We ran r2SCAN+rVV10 shifted to the HSE06 gap on NaAgPuCl5 in C2/c, No. 15 and found that its direct absorption onset at α = 1 μm⁻¹ is 3.57 eV, its calculated excess of the optical onset over the energy gap is 0.19 eV, its direct absorption onset at α = 10 μm⁻¹ is 5.90 eV, its direct absorption coefficient at 589 nm is 0.00 per μm and its photovoltaic efficiency limit of a 0.5 μm film from direct optical transitions is 0.9 %.

When C12H8F3N3O in P-1 is calculated with r2SCAN+rVV10 shifted to the HSE06 gap, the direct absorption onset at α = 1 μm⁻¹ is 3.42 eV, the calculated excess of the optical onset over the energy gap is 0.07 eV, the direct absorption onset at α = 10 μm⁻¹ is 3.59 eV, the direct absorption coefficient at 589 nm is 0.00 per μm and the photovoltaic efficiency limit of a 0.5 μm film from direct optical transitions is 1.6 %.

When RaMgCr2O8 in P-3m1 is calculated with r2SCAN shifted to the HSE06 gap, the direct absorption onset at α = 1 μm⁻¹ is 4.16 eV, the calculated excess of the optical onset over the energy gap is 0.15 eV, the direct absorption onset at α = 10 μm⁻¹ is 4.29 eV, the direct absorption coefficient at 589 nm is 0.00 per μm and the photovoltaic efficiency limit of a 0.5 μm film from direct optical transitions is 0.0 %.

We ran r2SCAN shifted to the HSE06 gap on K3ThF7 in Cm, No. 8 and found that its direct absorption onset at α = 1 μm⁻¹ is 8.49 eV, its calculated excess of the optical onset over the energy gap is 0.31 eV, its direct absorption onset at α = 10 μm⁻¹ is 9.44 eV, its direct absorption coefficient at 589 nm is 0.00 per μm and its photovoltaic efficiency limit of a 0.5 μm film from direct optical transitions is 0.0 %.

We ran r2SCAN shifted to the HSE06 gap on disodium tetrachloropalladate in P4/ncc, No. 130 and found that its direct absorption onset at α = 1 μm⁻¹ is 3.56 eV, its calculated excess of the optical onset over the energy gap is 0.66 eV, its direct absorption onset at α = 10 μm⁻¹ is 4.91 eV, its direct absorption coefficient at 589 nm is 0.00 per μm and its photovoltaic efficiency limit of a 0.5 μm film from direct optical transitions is 1.1 %.

We ran r2SCAN+U shifted to the HSE06 gap on FrFe(SO4)2 in P-3, No. 147 and found that its direct absorption onset at α = 1 μm⁻¹ is 3.82 eV, its calculated excess of the optical onset over the energy gap is 0.10 eV, its direct absorption onset at α = 10 μm⁻¹ is 3.90 eV, its direct absorption coefficient at 589 nm is 0.00 per μm and its photovoltaic efficiency limit of a 0.5 μm film from direct optical transitions is 0.3 %.

We ran r2SCAN+rVV10 shifted to the HSE06 gap on C12H12BIN8Pb in P-1, No. 2 and found that its direct absorption onset at α = 1 μm⁻¹ is 4.65 eV, its calculated excess of the optical onset over the energy gap is 0.13 eV, its direct absorption onset at α = 10 μm⁻¹ is 4.89 eV, its direct absorption coefficient at 589 nm is 0.00 per μm and its photovoltaic efficiency limit of a 0.5 μm film from direct optical transitions is 0.0 %.

We ran r2SCAN+U shifted to the HSE06 gap on NiTi2O5 in C2/c and found that its direct absorption onset at α = 1 μm⁻¹ is 3.90 eV, its calculated excess of the optical onset over the energy gap is 0.16 eV, its direct absorption onset at α = 10 μm⁻¹ is 4.21 eV, its direct absorption coefficient at 589 nm is 0.00 per μm and its photovoltaic efficiency limit of a 0.5 μm film from direct optical transitions is 0.1 %.

We ran r2SCAN shifted to the HSE06 gap on CaIn2F8 in C2/m, No. 12 and found that its direct absorption onset at α = 1 μm⁻¹ is 6.30 eV, its calculated excess of the optical onset over the energy gap is 0.25 eV, its direct absorption onset at α = 10 μm⁻¹ is 7.20 eV, its direct absorption coefficient at 589 nm is 0.00 per μm and its photovoltaic efficiency limit of a 0.5 μm film from direct optical transitions is 0.0 %.

When BaNpO4(OH)·H2O in P-1, No. 2 is calculated with r2SCAN shifted to the HSE06 gap, the direct absorption onset at α = 1 μm⁻¹ is 4.41 eV, the calculated excess of the optical onset over the energy gap is 0.83 eV, the direct absorption onset at α = 10 μm⁻¹ is 4.63 eV, the direct absorption coefficient at 589 nm is 0.00 per μm and the photovoltaic efficiency limit of a 0.5 μm film from direct optical transitions is 0.2 %.

When LiBO2 in I-42d is calculated with r2SCAN shifted to the HSE06 gap, the direct absorption onset at α = 1 μm⁻¹ is 10.30 eV, the calculated excess of the optical onset over the energy gap is 1.09 eV, the direct absorption onset at α = 10 μm⁻¹ is 10.63 eV, the direct absorption coefficient at 589 nm is 0.00 per μm and the photovoltaic efficiency limit of a 0.5 μm film from direct optical transitions is 0.0 %.

We ran r2SCAN shifted to the HSE06 gap on ScGaO3 in Pnma, No. 62 and found that its direct absorption onset at α = 1 μm⁻¹ is 6.25 eV, its calculated excess of the optical onset over the energy gap is 0.03 eV, its direct absorption onset at α = 10 μm⁻¹ is 6.53 eV, its direct absorption coefficient at 589 nm is 0.00 per μm and its photovoltaic efficiency limit of a 0.5 μm film from direct optical transitions is 0.0 %.

We ran r2SCAN+U+rVV10 shifted to the HSE06 gap on SrIn2CrBr6 in P-1 and found that its direct absorption onset at α = 1 μm⁻¹ is 4.22 eV, its calculated excess of the optical onset over the energy gap is 1.35 eV, its direct absorption onset at α = 10 μm⁻¹ is 5.01 eV, its direct absorption coefficient at 589 nm is 0.00 per μm and its photovoltaic efficiency limit of a 0.5 μm film from direct optical transitions is 1.6 %.

When C16H24Br4N2Zn in P1 is calculated with r2SCAN+rVV10 shifted to the HSE06 gap, the direct absorption onset at α = 1 μm⁻¹ is 4.24 eV, the calculated excess of the optical onset over the energy gap is 0.07 eV, the direct absorption onset at α = 10 μm⁻¹ is 4.38 eV, the direct absorption coefficient at 589 nm is 0.00 per μm and the photovoltaic efficiency limit of a 0.5 μm film from direct optical transitions is 0.0 %.

We ran r2SCAN+rVV10 shifted to the HSE06 gap on C16H20S2 in C222_1, No. 20 and found that its direct absorption onset at α = 1 μm⁻¹ is 2.94 eV, its calculated excess of the optical onset over the energy gap is 0.18 eV, its direct absorption onset at α = 10 μm⁻¹ is 4.64 eV, its direct absorption coefficient at 589 nm is 0.00 per μm and its photovoltaic efficiency limit of a 0.5 μm film from direct optical transitions is 3.9 %.

We ran r2SCAN shifted to the HSE06 gap on Cs2AgSc3F12 in R-3m, No. 166 and found that its direct absorption onset at α = 1 μm⁻¹ is 6.11 eV, its calculated excess of the optical onset over the energy gap is 0.59 eV, its direct absorption onset at α = 10 μm⁻¹ is 8.79 eV, its direct absorption coefficient at 589 nm is 0.00 per μm and its photovoltaic efficiency limit of a 0.5 μm film from direct optical transitions is 0.0 %.

We ran r2SCAN shifted to the HSE06 gap on Y2CuGe2O8 in Cm, No. 8 and found that its direct absorption onset at α = 1 μm⁻¹ is 4.05 eV, its calculated excess of the optical onset over the energy gap is 0.01 eV, its direct absorption onset at α = 10 μm⁻¹ is 4.30 eV, its direct absorption coefficient at 589 nm is 0.00 per μm and its photovoltaic efficiency limit of a 0.5 μm film from direct optical transitions is 0.0 %.

We ran r2SCAN+U shifted to the HSE06 gap on Li3Cr3TiO8 in R-3m, No. 166 and found that its direct absorption onset at α = 1 μm⁻¹ is 4.30 eV, its calculated excess of the optical onset over the energy gap is 0.28 eV, its direct absorption onset at α = 10 μm⁻¹ is 4.65 eV, its direct absorption coefficient at 589 nm is 0.00 per μm and its photovoltaic efficiency limit of a 0.5 μm film from direct optical transitions is 0.0 %.

When NaBrF6 in C2/m is calculated with r2SCAN+rVV10 shifted to the HSE06 gap, the direct absorption onset at α = 1 μm⁻¹ is 4.98 eV, the calculated excess of the optical onset over the energy gap is 0.00 eV, the direct absorption onset at α = 10 μm⁻¹ is 5.00 eV, the direct absorption coefficient at 589 nm is 0.00 per μm and the photovoltaic efficiency limit of a 0.5 μm film from direct optical transitions is 0.0 %.

When titanium diphosphate in P2_1/c, No. 14 is calculated with r2SCAN shifted to the HSE06 gap, the direct absorption onset at α = 1 μm⁻¹ is 4.67 eV, the calculated excess of the optical onset over the energy gap is 0.24 eV, the direct absorption onset at α = 10 μm⁻¹ is 4.89 eV, the direct absorption coefficient at 589 nm is 0.00 per μm and the photovoltaic efficiency limit of a 0.5 μm film from direct optical transitions is 0.0 %.

We ran r2SCAN shifted to the HSE06 gap on FrSiH3 in Pnma and found that its direct absorption onset at α = 1 μm⁻¹ is 2.97 eV, its calculated excess of the optical onset over the energy gap is 0.08 eV, its direct absorption onset at α = 10 μm⁻¹ is 3.45 eV, its direct absorption coefficient at 589 nm is 0.00 per μm and its photovoltaic efficiency limit of a 0.5 μm film from direct optical transitions is 4.8 %.

When NaLiH2 in R-3m, No. 166 is calculated with r2SCAN shifted to the HSE06 gap, the direct absorption onset at α = 1 μm⁻¹ is 5.22 eV, the calculated excess of the optical onset over the energy gap is 0.07 eV, the direct absorption onset at α = 10 μm⁻¹ is 5.23 eV, the direct absorption coefficient at 589 nm is 0.00 per μm and the photovoltaic efficiency limit of a 0.5 μm film from direct optical transitions is 0.0 %.

When LiSrTiF6 in Cc, No. 9 is calculated with r2SCAN+U shifted to the HSE06 gap, the direct absorption onset at α = 1 μm⁻¹ is 8.10 eV, the calculated excess of the optical onset over the energy gap is 4.70 eV, the direct absorption onset at α = 10 μm⁻¹ is 8.33 eV, the direct absorption coefficient at 589 nm is 0.00 per μm and the photovoltaic efficiency limit of a 0.5 μm film from direct optical transitions is 0.1 %.

When RbLaSnS4 in P2_1/m, No. 11 is calculated with r2SCAN+rVV10 shifted to the HSE06 gap, the direct absorption onset at α = 1 μm⁻¹ is 3.33 eV, the calculated excess of the optical onset over the energy gap is 0.26 eV, the direct absorption onset at α = 10 μm⁻¹ is 4.04 eV, the direct absorption coefficient at 589 nm is 0.00 per μm and the photovoltaic efficiency limit of a 0.5 μm film from direct optical transitions is 1.9 %.

We ran r2SCAN+rVV10 shifted to the HSE06 gap on C17H14N2O3 in P-1, No. 2 and found that its direct absorption onset at α = 1 μm⁻¹ is 3.96 eV, its calculated excess of the optical onset over the energy gap is 1.02 eV, its direct absorption onset at α = 10 μm⁻¹ is 4.01 eV, its direct absorption coefficient at 589 nm is 0.00 per μm and its photovoltaic efficiency limit of a 0.5 μm film from direct optical transitions is 1.8 %.

When K2Mg3Br8 in C2/m, No. 12 is calculated with r2SCAN+rVV10 shifted to the HSE06 gap, the direct absorption onset at α = 1 μm⁻¹ is 5.36 eV, the calculated excess of the optical onset over the energy gap is 0.09 eV, the direct absorption onset at α = 10 μm⁻¹ is 6.34 eV, the direct absorption coefficient at 589 nm is 0.00 per μm and the photovoltaic efficiency limit of a 0.5 μm film from direct optical transitions is 0.0 %.

When RbGdHgS3 in Cmcm is calculated with r2SCAN+rVV10 shifted to the HSE06 gap, the direct absorption onset at α = 1 μm⁻¹ is 2.97 eV, the calculated excess of the optical onset over the energy gap is 0.04 eV, the direct absorption onset at α = 10 μm⁻¹ is 3.72 eV, the direct absorption coefficient at 589 nm is 0.00 per μm and the photovoltaic efficiency limit of a 0.5 μm film from direct optical transitions is 4.8 %.

When Hf2ON2 in P1, No. 1 is calculated with r2SCAN shifted to the HSE06 gap, the direct absorption onset at α = 1 μm⁻¹ is 3.68 eV, the calculated excess of the optical onset over the energy gap is 0.52 eV, the direct absorption onset at α = 10 μm⁻¹ is 4.31 eV, the direct absorption coefficient at 589 nm is 0.00 per μm and the photovoltaic efficiency limit of a 0.5 μm film from direct optical transitions is 0.9 %.

When C14H23NO2 in P-1, No. 2 is calculated with r2SCAN+rVV10 shifted to the HSE06 gap, the direct absorption onset at α = 1 μm⁻¹ is 6.21 eV, the calculated excess of the optical onset over the energy gap is 0.21 eV, the direct absorption onset at α = 10 μm⁻¹ is 6.33 eV, the direct absorption coefficient at 589 nm is 0.00 per μm and the photovoltaic efficiency limit of a 0.5 μm film from direct optical transitions is 0.0 %.

When silver hexafluorotantalate in R-3, No. 148 is calculated with r2SCAN shifted to the HSE06 gap, the direct absorption onset at α = 1 μm⁻¹ is 5.57 eV, the calculated excess of the optical onset over the energy gap is 0.15 eV, the direct absorption onset at α = 10 μm⁻¹ is 5.58 eV, the direct absorption coefficient at 589 nm is 0.00 per μm and the photovoltaic efficiency limit of a 0.5 μm film from direct optical transitions is 0.0 %.

When Rb2MgIBr3 in Immm, No. 71 is calculated with r2SCAN+rVV10 shifted to the HSE06 gap, the direct absorption onset at α = 1 μm⁻¹ is 4.85 eV, the calculated excess of the optical onset over the energy gap is 0.39 eV, the direct absorption onset at α = 10 μm⁻¹ is 5.75 eV, the direct absorption coefficient at 589 nm is 0.00 per μm and the photovoltaic efficiency limit of a 0.5 μm film from direct optical transitions is 0.0 %.

When Ca11Si4O18S in I4/mmm, No. 139 is calculated with r2SCAN shifted to the HSE06 gap, the direct absorption onset at α = 1 μm⁻¹ is 5.14 eV, the calculated excess of the optical onset over the energy gap is 0.11 eV, the direct absorption onset at α = 10 μm⁻¹ is 6.13 eV, the direct absorption coefficient at 589 nm is 0.00 per μm and the photovoltaic efficiency limit of a 0.5 μm film from direct optical transitions is 0.0 %.